{"formula": "Mo2TbCaO8", "sg": "I-4, tetragonal", "xc": "r²SCAN+U", "electron mass (in the ab plane) [m_e]": 4.2, "electron mass (along c) [m_e]": 17}
{"formula": "TbO2H2Cl", "sg": "P2_1/m, monoclinic", "xc": "r²SCAN", "electron mass (at 7° from [101]) [m_e]": 0.78, "electron mass (along b) [m_e]": 0.95, "electron mass (at 11° from [10−1]) [m_e]": 1.9}
{"formula": "WVO4", "sg": "P-1, triclinic", "xc": "r²SCAN+U", "electron mass (at 9° from c) [m_e]": 1.1, "electron mass (at 9° from the normal to the bc plane) [m_e]": 3.2, "electron mass (normal to the ac plane) [m_e]": 31}
{"formula": "C5H6N2O2S", "sg": "P-1", "xc": "r²SCAN+rVV10", "electron mass (at 11° from [10−1]) [m_e]": 1.4, "electron mass (at 32° from the normal to the bc plane) [m_e]": 3.1, "electron mass (at 6° from b) [m_e]": 8.7}
{"formula": "ZnAgNaCl4", "sg": "Imma, orthorhombic", "xc": "r²SCAN", "electron mass (along b) [m_e]": 0.32, "electron mass (along c) [m_e]": 0.37, "electron mass (along a) [m_e]": 0.41}
{"formula": "UScCsS5", "sg": "Cmcm, orthorhombic", "xc": "r²SCAN+rVV10", "electron mass (along a) [m_e]": 6.3, "electron mass (along c) [m_e]": 17}
{"formula": "SnAg2Tl2Te4", "sg": "Fmm2, orthorhombic", "xc": "r²SCAN+rVV10", "electron mass (along c) [m_e]": 0.21, "electron mass (along a) [m_e]": 0.24, "electron mass (along b) [m_e]": 0.29}
{"formula": "Pr2O2CN2", "sg": "P-3m1, trigonal", "xc": "r²SCAN", "electron mass (in the ab plane) [m_e]": 0.82, "electron mass (along c) [m_e]": 3.5}
{"formula": "RhLiRbF6", "sg": "P312, trigonal", "xc": "r²SCAN", "electron mass (in the ab plane) [m_e]": 14}
{"formula": "C16H15NO", "sg": "P1, triclinic", "xc": "r²SCAN+rVV10", "electron mass (along a) [m_e]": 1.4, "electron mass (at 7° from b) [m_e]": 3.0, "electron mass (at 2° from the normal to the ab plane) [m_e]": 16}
{"formula": "Pb2Cs3Cl7", "sg": "I4/mmm, tetragonal", "xc": "r²SCAN+rVV10", "electron mass (in the ab plane) [m_e]": 0.28, "electron mass (along c) [m_e]": 6.6}
{"formula": "(NH4)2TiF6 (diammonium hexafluorotitanate)", "sg": "P-3m1, trigonal", "xc": "r²SCAN+rVV10", "electron mass (in the ab plane) [m_e]": 24}